Computed values

(11-20)-oriented YAgOSe surface in R-3m, 5.9 Å thin film
functional: r2SCAN
remark: doubtful: the cells may differ in a second way, such as a distortion that only some of them made, so their differences needn't come from the stated change
IP: 5.01 eV

(11-20)-oriented Hf2Ti2C3N surface in R-3m, 7.9 Å thin film
functional: r2SCAN
surface energy σ: 3.39 J/m^2

(100)-oriented Pd7Cu5 surface in C2/m, 3.6 Å thin film
functional: MACE-MPA-0 (machine-learned potential)
surface energy σ: 1.53 J/m^2

HfNbTi3C5 in I4mm, (110) surface, 4.4 Å film
functional: r²SCAN+D3(BJ)-ATM+SOC
density of states N(E) averaged over approximately EF ± 0.2 eV: 0.254 states/eV per atom

Pd2P in Cmc2_1
functional: BEEF-vdW
remark: doubtful: it includes the strain energy of another functional's geometry
formation energy: -0.34 eV atom⁻¹

CsRbGeCl3Br in Amm2
functional: r2SCAN
remark: doubtful
conduction-band effective mass: 0.26 m0

BiAs3S6 in P2_1/m, freestanding sheet, number of layers: 2
functional: optB86b-vdW
theoretical Eg: 0.76 eV

LaRuSbO6 in P312, (11-20) surface, 5.3 Å film
functional: PBEsol
remark: doubtful
workfunction: 5.34 eV

TiSn2TaSe8 in C2/m, neutral Sn-on-Se antisite (site 3 of 4), 24-atom cell, from the pure elements
functional: r²SCAN+SOC
remark: doubtful: it includes the strain energy of another functional's geometry
ΔEf: 1.65 eV

Ti5GeSi2 in Ama2, neutral Ge vacancy, 32-atom cell, from the pure elements
functional: r2SCAN
ΔEf: 4.05 eV

ScPdCuSn in F-43m, (110) surface, 4.5 Å film
functional: HSEsol
workfunction: 3.92 eV

(001)-oriented Co3PdNi surface in Cmcm, 4.0 Å thin film
functional: r2SCAN
net spin moment: 1.39 μB per atom